Simulation summary

With r2SCAN+rVV10, we obtain for a neutral O vacancy (V_O) in C2H5KN3O4PS in P-1 (site 2i at 0.39 0.79 0.92, O-rich) a formation energy E_f of 3.6 eV.

Calculations on a C14H20CoCuN4O12(-111) slab in P-1 (H-terminated, with H and O beneath, from the bulk band edges) with r2SCAN+rVV10 yield an E_vac − E_VBM of 4.7 eV.

Calculations on Zr vacancy in Sr4Zr3TiO12 in P-1 (site 1b at 0 0 0.5, in the growth that favours it most) with r2SCAN with HSE06 band edges (remark: further charges may be stable) yield a formation energy with the Fermi level at midgap of 2.47 eV.

Calculations on a neutral Sb vacancy (V_Sb) in TiSb2 in I4/mcm (Sb-rich) with r2SCAN meta-GGA yield an unrelaxed E_form of 2.38 eV and a total magnetic moment change ΔM of 0.0 μB.

With r2SCAN meta-GGA, we obtain for a ZrPdSb(100) slab in Pnma (Zr-terminated, with Pd beneath) a change in distance of the outermost Zr atoms from the slab midplane on relaxation of -0.51 angstrom.

Calculations on the (010) surface of K2HgCl4·H2O in Pbam (ending in KCl2 over K) with r2SCAN meta-GGA yield a γ_surf of 0.2 J/m2.

Calculations on a Cs2H2SiP4O14(100) slab in P-1 (HO2-terminated, with O, CsO3, Cs, 2 P, P, P and 4 O beneath, from the bulk band edges) with r2SCAN meta-GGA yield an EA of 1.3 eV.

With r2SCAN with HSE06 band edges, we obtain for an O vacancy (V_O) in benitoite-type KMgP3O9 (site 12l at 0.07 0.41 0.12) (remark: further charges may be stable) a no. of unpaired electrons for defect charge +2 of 0.00, a no. of unpaired electrons for defect charge +1 of 1 and a no. of unpaired electrons for defect charge 0 of 0.00.